Calculated properties

compound  system  functional  remark  ε(+1/0) − E_VBM, 4H-SiC [eV]  depth of the +1/0 charge transition level below the conduction band edge of 4H-SiC [eV]  trap energy E_T − E_V for the +1/0 transition, with respect to the a-SiO2 valence band [eV]  CTL (+1/0) depth below the a-SiO2 CBM [eV]
C vacancy near the interface of nitrided SiO2 on the polar faces of 4H-SiC  0.8 Å into the 4H-SiC from interface 2, the C face, (000-1), of 4H-SiC against nitrided SiO2, at a site bonded to 1 O + 3 Si  HSE06  one site in one model; a metastable level; this method missed its lab check  0.75  2.38  3.03  4.45